First-principles data

crystal; case; functional; remark; result
the aqueous cleavage of the Hf-O bond of Hf(OSiH3)2(OH)-OSiH3 (a cluster model of a silicate of Hf) by HF2⁻; 3 further explicit waters, etchant at 1 mol/L, a path on which the metal first binds the new group; ωB97M-V/SMD//B3LYP-D4; "this method missed its lab check; the change with temperature is unreliable; the metal has fewer neighbors than in many solids, so may react far more easily than its film; the metal may hold too few waters; ωB97M-V's barriers on metals are below measured ones; forms with a further bridge, which can be much lower, were left out"; "ΔG‡ at 80 °C (maximum rise in G from the reactants or any prior minimum) 64.2 kJ mol⁻¹; log10 of the pseudo-first-order Eyring rate constant per bond in s⁻¹ at 80 °C and 1 mol/L etchant 3.4"
aqueous cleavage of the Si-Si bond of SiH2-SiH2 in the ring SiH2(SiH2)4 (a cluster model of amorphous silicon) by water; direct reaction in pure water with 3 more waters included explicitly, no intermediate adduct; ωB97M-V/SMD//B3LYP-D4; "this method missed its lab check; the change with temperature is unreliable"; "ΔG‡ at 80 °C (maximum rise in G from the reactants or any prior minimum) 125.7 kJ mol⁻¹; log10 of the pseudo-first-order Eyring rate constant per bond in s⁻¹ at 80 °C in pure water -5.7; ΔG‡ at 160 °C (maximum rise in G from the reactants or any prior minimum) 139.5 kJ mol⁻¹; log10 of the pseudo-first-order Eyring rate constant per bond in s⁻¹ at 160 °C in pure water -3.9"
the aqueous cleavage of the Si-O bond of SiF3-OZr(OH)3 (a cluster model of a silicate of Zr) by HF; 3 further explicit waters, etchant at 1 mol/L, associative path; ωB97M-V/SMD//B3LYP-D4; "this method missed its lab check; the change with temperature is unreliable; the metal has fewer neighbors than in many solids, so may react far more easily than its film; the metal may hold too few waters; forms with a further bridge, which can be much lower, were left out"; "ΔG‡ at 80 °C (maximum rise in G from the reactants or any prior minimum) 46.4 kJ mol⁻¹; log10 of the pseudo-first-order Eyring rate constant per bond in s⁻¹ at 80 °C and 1 mol/L etchant 6.0"
the aqueous cleavage of the Si-C bond of Si(OH)3-C6H5 (a cluster model of a low-k film, as made or after a plasma) by OH⁻; 3 further explicit waters, etchant at 1 mol/L, associative path; ωB97M-V/SMD//B3LYP-D4; "this method missed its lab check; the change with temperature is unreliable; B3LYP-D4 and ωB97M-V disagree, so the saddle may be misplaced"; "ΔG‡ at 80 °C (maximum rise in G from the reactants or any prior minimum) 117.5 kJ mol⁻¹; log10 of the pseudo-first-order Eyring rate constant per bond in s⁻¹ at 80 °C and 1 mol/L etchant -4.5"
the aqueous cleavage of the Ge-O bond of Ge(OH)3-OGe(OH)3 (a cluster model of GeO2) by HF; 6 further explicit waters, etchant at 1 mol/L, associative path; ωB97M-V/SMD//B3LYP-D4; "this method missed its lab check; the change with temperature is unreliable"; "ΔG‡ at 80 °C (maximum rise in G from the reactants or any prior minimum) 33.3 kJ mol⁻¹; log10 of the pseudo-first-order Eyring rate constant per bond in s⁻¹ at 80 °C and 1 mol/L etchant 7.9"
the aqueous cleavage of the Si-O bond of Si(OSiH3)F2-OSiH3 (a cluster model of SiO2) by OH⁻; 4 further explicit waters, etchant at 1 mol/L, associative path; ωB97M-V/SMD//B3LYP-D4; "this method missed its lab check; the change with temperature is unreliable"; "ΔG‡ at 80 °C (maximum rise in G from the reactants or any prior minimum) 68.3 kJ mol⁻¹; log10 of the pseudo-first-order Eyring rate constant per bond in s⁻¹ at 80 °C and 1 mol/L etchant 2.8"
aqueous cleavage of the Si-Si bond of SiH₂(NH₂)-SiH₃ (a cluster model of silicon-rich nitride) by OH⁻; associative attack at 1 molar etchant, with 3 more water molecules included explicitly; ωB97M-V/SMD//B3LYP-D4; "this method missed its lab check; the change with temperature is unreliable"; "ΔG‡ at 80 °C (maximum rise in G from the reactants or any prior minimum) 47.6 kJ mol⁻¹; log10 of the pseudo-first-order Eyring rate constant per bond in s⁻¹ at 80 °C and 1 mol/L etchant 5.8"
aqueous cleavage of the Si-C bond of SiF₃-C₂H₅ (a cluster model of a low-k film, as made or after a plasma) by OH⁻; associative attack at 1 molar etchant, with 3 more water molecules included explicitly; ωB97M-V/SMD//B3LYP-D4; "this method missed its lab check; the change with temperature is unreliable"; "ΔG‡ at 80 °C (maximum rise in G from the reactants or any prior minimum) 143.0 kJ mol⁻¹; log10 of the pseudo-first-order Eyring rate constant per bond in s⁻¹ at 80 °C and 1 mol/L etchant -8.3"
breaking of the Si–N bond in the SiCN model compound Si(CH₃)₂(NH₂)-NHSiH₃ by HF combined with H₃PO₄ under aqueous conditions; with 3 extra water molecules treated explicitly, 1 mol L⁻¹ preassembled etchant, via an associative pathway; ωB97M-V/SMD//B3LYP-D4; "this method missed its lab check; the change with temperature is unreliable; ωB97M-V's Si-N barriers are far below those from measured etch rates"; "ΔG‡ at 80 °C (maximum rise in G from the reactants or any prior minimum) 29.6 kJ mol⁻¹; log10 of the reaction rate per bond in 1/s from the Eyring equation at 80 °C with the preassociated etchant complex at 1 M 8.5; ΔG‡ at 160 °C (maximum rise in G from the reactants or any prior minimum) 31.3 kJ mol⁻¹; log10 of the reaction rate per bond in 1/s from the Eyring equation at 160 °C with the preassociated etchant complex at 1 M 9.2"
the aqueous cleavage of the Si-N bond of Si(NHSiH3)(NH2)2-NH2 (a cluster model of silicon nitride) by water (helped by NH3); 3 further explicit waters, etchant at 1 mol/L, associative path; ωB97M-V/SMD//B3LYP-D4; "this method missed its lab check; the change with temperature is unreliable; ωB97M-V's Si-N barriers are far below those from measured etch rates"; "ΔG‡ at 80 °C (maximum rise in G from the reactants or any prior minimum) 81.8 kJ mol⁻¹; log10 of the pseudo-first-order Eyring rate constant per bond in s⁻¹ at 80 °C and 1 mol/L etchant 0.8"
aqueous Si-Ge scission with HF₂⁻ as the etching species (Si(GeH₃)(OH)F-GeH₃ cluster for SiGe); associative attack at 1 molar etchant, with 3 more water molecules included explicitly; ωB97M-V/SMD//B3LYP-D4; "this method missed its lab check; the change with temperature is unreliable; the vibrations don't confirm a saddle; ωB97M-V's barriers for Ge and SiGe are far above those from measured etch rates"; "ΔG‡ at 80 °C (maximum rise in G from the reactants or any prior minimum) 45.5 kJ mol⁻¹; log10 of the pseudo-first-order Eyring rate constant per bond in s⁻¹ at 80 °C and 1 mol/L etchant 6.1"
aqueous-phase reaction of F⁻ with SiH(SiH₃)₂-SiH₃ (Si cluster model) that breaks the Si-Si bond; associative attack at 1 molar etchant, with 2 more water molecules included explicitly; ωB97M-V/SMD//B3LYP-D4; "this method missed its lab check; the change with temperature is unreliable"; "ΔG‡ at 80 °C (maximum rise in G from the reactants or any prior minimum) 103.1 kJ mol⁻¹; log10 of the pseudo-first-order Eyring rate constant per bond in s⁻¹ at 80 °C and 1 mol/L etchant -2.4"
the aqueous oxidation of the Si-Si bond of Si(SiH3)F2-SiH3 (a cluster model of silicon) by HO2⁻; 4 further explicit waters, etchant at 1 mol/L, multistep oxidation; ωB97M-V/SMD//B3LYP-D4; "this method missed its lab check; the change with temperature is unreliable; a deeper minimum may come first, from which it would be higher"; "ΔG‡ at 80 °C (maximum rise in G from the reactants or any prior minimum) 35.2 kJ mol⁻¹; log10 of the pseudo-first-order Eyring rate constant per bond in s⁻¹ at 80 °C and 1 mol/L etchant 7.7"
aqueous cleavage of the Ti-N bond of Ti(NH2)3-NHTi(NH2)3 (a cluster model of a nitrogen-rich nitride of Ti) by HF with H3O⁺; pathway with the new ligand coordinating to the metal first, 3 additional explicit waters, preformed etchant complex at 1 mol/L; ωB97M-V/SMD//B3LYP-D4; "this method missed its lab check; the change with temperature is unreliable; the metal has fewer neighbors than in many solids, so may react far more easily than its film; the metal may hold too few waters; ωB97M-V's barriers on metals are below measured ones; forms with a further bridge, which can be much lower, were left out"; "ΔG‡ at 80 °C (maximum rise in G from the reactants or any prior minimum) 50.9 kJ mol⁻¹; log10 of the reaction rate per bond in 1/s from the Eyring equation at 80 °C with the preassociated etchant complex at 1 M 5.3"
aqueous oxidation of the Si-Si bond of SiH-Si under the dimer of a nine-atom cage cut from Si(100) and capped with H (a cluster model of silicon) by peracetic acid; reactants plus 3 explicit H2O, etchant conc. 1 M, multistep oxidative route; ωB97M-V/SMD//B3LYP-D4; "this method missed its lab check; the change with temperature is unreliable"; "ΔG‡ at 80 °C (maximum rise in G from the reactants or any prior minimum) 119.2 kJ mol⁻¹; log10 of the pseudo-first-order Eyring rate constant per bond in s⁻¹ at 80 °C and 1 mol/L etchant -4.8"
aqueous cleavage of the Ge-O bond of Ge(GeH3)3-OH (a cluster model of germanium) by HF2⁻; associative attack at 1 molar etchant, with 3 more water molecules included explicitly; ωB97M-V/SMD//B3LYP-D4; "this method missed its lab check; the change with temperature is unreliable"; "ΔG‡ at 80 °C (maximum rise in G from the reactants or any prior minimum) 50.7 kJ mol⁻¹; log10 of the pseudo-first-order Eyring rate constant per bond in s⁻¹ at 80 °C and 1 mol/L etchant 5.4"